[r²SCAN] a-InGaZnO₄ at a low density of 4.75 g/cm³, Ga atom (bonded to 4 O; 3.24 Å from the defect) at an O vacancy (charge +2; the missing O was bonded to 1 In and 2 Zn; nearest metals In at 2.3 Å, Zn at 2.5 Å, Zn at 2.8 Å, Ga at 3.2 Å and Ga at 3.4 Å) (remark: not checked against measurements; a learned potential made the glass; without the cell's charged background, about 0.2 eV higher per unit of positive charge; with the core hole its sign may differ): initial-state Ga 1s binding-energy shift (relative to its element's mean in the defect-free film) = 0.03 eV, initial-state Ga 1s binding-energy shift (relative to the same atom without the defect) = 0.29 eV
[r²SCAN] a-Ga₂O₃, Ga atom (bonded to 4 O; 3.07 Å from the defect) at an O vacancy (charge 0; the missing O was bonded to 3 Ga; nearest metals Ga at 1.7 Å, Ga at 1.9 Å, Ga at 3.1 Å, Ga at 3.2 Å and Ga at 3.7 Å) (remark: not checked against measurements; a learned potential made the glass; includes a lasting rearrangement of the glass; with the core hole its sign may differ): initial-state Ga 1s binding-energy shift (relative to its element's mean in the defect-free film) = 0.28 eV, initial-state Ga 1s binding-energy shift (relative to the same atom without the defect) = 0.34 eV